Computed values

diffusion of the interstitial H along the Σ5 (210)[001] symmetric tilt grain boundary in fluorite NiSi2 / r2SCAN meta-GGA (remark: not checked against measurements) / segregation energy from the same defect in bulk NiSi2 (negative if bound) -1.38 eV